compound  space group  system  method  remark  result
rock-salt nickel(II) oxide  -  -  PBE  not the ground state; doubtful  magnetic moment 0.88 μB per atom
YbMg$_{2}$SbBi  P3m1  -0.75% uniaxial deformation along [0001]  PBEsol  -  theoretical band gap 0.00 eV
HgSnSeTe  P4/mmm  keeping the PbSnSeTe lattice  PBE  -  mean distance to the nearest neighbour 3.157 Å; mean distance from the Hg site to its 6 nearest neighbours 3.160 Å
CaAu$_{2}$ZrS$_{4}$  Pc  -  SevenNet-l3i5 (machine-learned potential)  without LO-TO splitting  highest zone-center phonon 357 cm⁻¹
delafossite AgTaN$_{2}$  -  (0001) biaxial strain, ε = -1%  r2SCAN  -  volume 13.3 Å³ per atom
TiSn$_{2}$PtS$_{8}$  P2/m  -0.75% uniaxial deformation along [100]  PBE+D3(BJ)  -  longest distance from Pt to its first shell of neighbours 2.399 Å; mean transverse strain 0.258 %
K2RbBiCl6  Fm-3m  -  HSE06  -  theoretical band gap 4.78 eV
ZrSiC2  P63mc  -  r2SCAN  -  hole mass (harmonic mean over directions) 0.705 m_e